Computed values

formula; space group; system; theory; lattice constant c [Å]; density [g/cm³]; mean distance to the nearest neighbour [Å]; shortest distance from Sn to its first shell of neighbours [Å]; longest distance from Sn to its first shell of neighbours [Å]; mean transverse strain [%]
rhombohedral SiSn; R3m; under uniaxial strain of -0.75% in the [11-20] direction; PBE; 52.97; 4.385; 2.556; 2.603; 2.878; 0.209